Compound, Space group, System, Functional, Result
tetragonal CuRbTe, "P4/nmm, #129", "+1% biaxial strain in (001), no Poisson relaxation", PBE, mean distance to the nearest neighbour 3.036 Å; shortest distance from Cu to its first shell of neighbours 2.766 Å; longest distance from Cu to its first shell of neighbours 2.766 Å
orthorhombic GeO8SiW2, "Cmm2, #35", -, SevenNet-l3i5 (machine-learned potential), bulk modulus 227 GPa